Simulation summary

formula  system  functional  remark  result
hydrogen interstitial close to the amorphous La2O3/amorphous SiO2 interface  3.1 Å into amorphous La2O3 from interface 1, bonded to 1 La + 1 O at charge +1 and to 3 La at charge -1, E_F at the VBM of amorphous La2O3, vs H2 molecules  r2SCAN  one site in one model; the H stays a proton, with its electrons on the stack's own atoms; not checked against measurements  formation energy (charge 0) 0.99 eV
cyclo[CH(O)CH2CH2CHCHCH2CH2CH]* on Pt(111)  -  r²SCAN+rVV10//rev-vdW-DF2  the same calculation in rev-vdW-DF2 missed its lab check  formation energy (against H2O(g), CH4(g) and H2(g)) 7.82 eV
atomic O adsorbed on Mo(321) precovered with 18.9 O per nm²  1.11 nm² cell  optB88-vdW//rev-vdW-DF2  the same calculation in rev-vdW-DF2 missed its lab check on clean surfaces; the surface itself rearranges; the layer rearranges into a higher form than its reference, and a lower one may exist; an adsorbed state may be short-lived; the layer has a lower arrangement that the search missed; may include a further rebuilding of the surface  formation energy (against H2O(g) and H2(g)) 0.33 eV; change in adsorption energy from the clean surface (positive if weaker) 2.21 eV
interstitial H near the interface of Al2O3 on As-terminated GaAs(001)  4.4 Å into the amorphous Al2O3 from interface 1, the upper As-terminated (001) face of GaAs against Al2O3, bonded to 1 O at charge +1, bonded to 1 Al at charge -1, Fermi level at the VBM of GaAs, against H2 molecules  HSE06  one site in one model; not checked against measurements  formation energy (charge +1) 0.27 eV
H on tetragonal WSi2(112), Si-terminated and precovered with 6.4 CH fragments/nm²  supercell area of 1.24 nm²  optB88-vdW//rev-vdW-DF2  the same calculation in rev-vdW-DF2 missed its lab check on clean surfaces; the surface itself rearranges  formation energy (against H2(g)) -0.44 eV; change in adsorption energy from the clean surface (positive if weaker) 0.14 eV
adsorbed Mo atom on the Si-terminated Mo3Si(110) surface precovered with 5.9 F atoms/nm²  supercell area of 1.35 nm²  optB88-vdW//rev-vdW-DF2  the same calculation in rev-vdW-DF2 missed its lab check on clean surfaces  formation energy (against Mo(s)) 1.32 eV; change in adsorption energy from the clean surface (positive if weaker) 0.13 eV
Ga vacancy (V_Ga) near the heterojunction of pseudomorphic In0.5Ga0.5As with InP(001)  2.3 Å into the In0.5Ga0.5As from interface 1, at a site bonded to 4 As, Fermi level at the VBM of In0.5Ga0.5As, against α-Ga  HSE06  one site in one model; a hybrid's energy for a metal is a doubtful reference; not checked against measurements  formation energy (charge -2) 4.28 eV; formation energy (charge -3) 4.85 eV
CH3O adsorbed on CO-precovered Ir(111) with 7.8 CO per nm²  supercell area of 1.03 nm²  rev-vdW-DF2  this method missed its lab check on clean surfaces; the layer rearranges into a higher form than its reference, and a lower one may exist  formation energy (against CH4(g), H2O(g) and H2(g)) 1.35 eV; change in adsorption energy from the clean surface (positive if weaker) 0.22 eV
Ti on Si's site near the interface of pseudomorphic Si0.75Ge0.25 on Si(001)  2.0 Å into the Si from interface 1, at a site bonded to 4 Si, Fermi level at the VBM of Si0.75Ge0.25, against hcp Ti and Si  r2SCAN  one site in one model; not checked against measurements  formation energy (charge 0) 2.07 eV; formation energy (charge -1) 2.57 eV
Al(CH3)2 on Al/Rh-terminated RhAl(110) with 11.9 preadsorbed F atoms/nm²  supercell area of 1.01 nm²  optB88-vdW//rev-vdW-DF2  the same calculation in rev-vdW-DF2 missed its lab check on clean surfaces; the surface itself rearranges; the layer rearranges into a lower form than its reference; an adsorbed state may be short-lived; the layer has a lower arrangement that the search missed; may include a further rebuilding of the surface  formation energy (against Al(s), CH4(g) and H2(g)) -1.70 eV
Si on Al's site near the interface of Al2O3 on Si(001)  1.6 Å into the amorphous Al2O3 from interface 2, the lower (001) face of Si against Al2O3, at a site bonded to 4 O, Fermi level at the VBM of Si, against Si and fcc Al  HISS  one site in one model; a hybrid's energy for a metal is a doubtful reference; not checked against measurements  formation energy (charge +1) 0.32 eV; formation energy (charge -1) 4.04 eV
SiH2 adsorbed on Si-terminated IrSi(011) (axes b < a < c) with 15.3 Si per nm² adsorbed beforehand  supercell area of 1.57 nm²  rev-vdW-DF2  this method missed its lab check on clean surfaces; the surface itself rearranges; the layer is metastable  formation energy (against SiH4(g) and H2(g)) -0.78 eV
Al(C2H5)(dmap) adsorbed on Al/Cu-terminated η2-CuAl(001) (axes b < c < a)  dmap: 1-dimethylamino-2-propoxide  rev-vdW-DF2  this method missed its lab check  formation energy (against Al(s), CH4(g), H2O(g), NH3(g) and H2(g)) 2.81 eV
atomic C adsorbed on Ru(0001) precovered with 3.9 C per nm²  1.02 nm² cell  rev-vdW-DF2  this method missed its lab check on clean surfaces; the layer rearranges into a higher form than its reference, and a lower one may exist; the search may have missed a lower arrangement of the layer  formation energy (against CH4(g) and H2(g)) 1.95 eV; change in adsorption energy from the clean surface (positive if weaker) 0.85 eV
interstitial H near the interface of SiO2 on relaxed Si0.75Ge0.25(001)  5.8 Å into the amorphous SiO2 from interface 2, bonded to 1 O at charge +1, bonded to 1 Si at charge -1, Fermi level at the VBM of Si0.75Ge0.25, against H2 molecules  r2SCAN  one site in one model; not checked against measurements  formation energy (charge 0) 2.33 eV
O vacancy near the amorphous La2O3/amorphous HfO2 interface  4.9 Å from interface 1 on the amorphous La2O3 side, bonded to 4 La atoms, E_F at the valence-band top of amorphous La2O3, relative to molecular O2  HSE06  one site in one model; the defect moves or rebonds away from this site; not converged with the cell's size; a lower structure may be missing; not checked against measurements  formation energy (charge +2) -1.73 eV
C_i defect near the interface of nitrided SiO2 on the (11-20) face of 4H-SiC  7.3 Å into the 4H-SiC from interface 2, bonded to 1 C + 2 Si at charge +2, bonded to 1 C + 3 Si at charge -2, Fermi level at the VBM of 4H-SiC, against graphite  HISS  one site in one model; not checked against measurements  formation energy (charge +2) 3.84 eV; formation energy (charge +1) 4.85 eV; formation energy (charge 0) 6.58 eV; formation energy (charge -1) 9.72 eV; formation energy (charge -2) 13.02 eV
interstitial Ge defect in the near-interface region of a HfO2/SiO2/Si0.75Ge0.25(001) stack with the Si0.75Ge0.25 strained to match Si  2.3 Å into the amorphous SiO2 from interface 4, the lower (001) face of Si0.75Ge0.25 against SiO2, bonded to 3 O at charge +2, bonded to 1 H + 1 O + 1 Si at charge 0, Fermi level at the VBM of Si0.75Ge0.25, against Ge  HISS  one site in one model; not checked against measurements  formation energy (charge +2) 2.37 eV; formation energy (charge +1) 2.33 eV
Hf(cyclo[CCHCHCHCH])Cp adsorbed on Si-terminated HfSi(210) (axes b < c < a)  -  RPBE//rev-vdW-DF2  the same calculation in rev-vdW-DF2 missed its lab check  formation energy (against Hf(s), CH4(g) and H2(g)) 11.89 eV
cyclo[CCCH2CHCHCHCHCH] adsorbate on the Al/Cu-terminated (101) surface of the θ phase of CuAl2  -  RPBE//rev-vdW-DF2  the same calculation in rev-vdW-DF2 missed its lab check  formation energy (against CH4(g) and H2(g)) 11.54 eV
interstitial H near the HfSiO4/Si(001) interface  0.2 Å into the amorphous HfSiO4 from interface 2, the lower (001) face of Si against HfSiO4, bonded to 1 O at charge +1, bonded to 1 Si at charge -1, Fermi level at the VBM of Si, against H2 molecules  HISS  one site in one model; not checked against measurements  formation energy (charge 0) 0.53 eV; formation energy (charge -1) 1.59 eV
atomic N on mixed-terminated (Al/Co) CoAl(110) precovered with 5.5 Al(CH3) species per nm²  supercell area of 0.91 nm²  RPBE//rev-vdW-DF2  the same calculation in rev-vdW-DF2 missed its lab check on clean surfaces  formation energy (against NH3(g) and H2(g)) 0.95 eV; change in adsorption energy from the clean surface (positive if weaker) 0.34 eV
CHCHCHCHC(ads) on the mixed Si–Ti termination of C54-TiSi2(131) (unit cell edges a < b < c)  -  optB88-vdW//rev-vdW-DF2  the same calculation in rev-vdW-DF2 missed its lab check  formation energy (against CH4(g) and H2(g)) 4.65 eV
V_O in a-In-Sn-Zn-O (In:Sn:Zn = 1:1:1)  mean over sites, Fermi level at the conduction band minimum, against ½O2  HISS  a learned potential made the glass; not checked against measurements  formation energy (charge +2) 3.51 eV